Computed values

- hexagonal Ca₂Cd₃Mg [P6₃/mmc, no. 194]: GGA-PBEsol ρ_calc 4.95 g/cm³, total density of states (TDOS) at E_F 0.53 per eV per atom
- cubic sodium hexafluoroscandate (Na₃ScF₆) [Fm3̄m, no. 225]: r2SCAN+rVV10 ρ_calc 2.70 g/cm³, E_hull (compound itself excluded from the hull) 124 meV/atom, cohesion energy 4.72 eV per atom; vs experimental value: Na3ScF6 (β, P21/c): density 2.87 g/cm³ (X-ray density, X-ray diffraction)
- chalcopyrite cadmium germanium phosphide [I4̄2d, no. 122]: r2SCAN+rVV10 ρ_calc 4.62 g/cm³, E_hull (compound itself excluded from the hull) -24 meV/atom, cohesion energy 3.28 eV per atom; vs experimental value: density 4.48 g/cm³ (chalcopyrite)
- tetragonal Al₂SrTe₄ [I422, no. 97]: r²SCAN ρ_calc 4.57 g/cm³, E_hull (compound itself excluded from the hull) 13 meV/atom, cohesion energy 3.58 eV per atom